First-principles data

Crystal	Symmetry	System	Functional	Volume [Å³ per atom]
Mo₂Nb₂CN₃	No. 139	at 10 GPa	DFT (r2SCAN)	10.2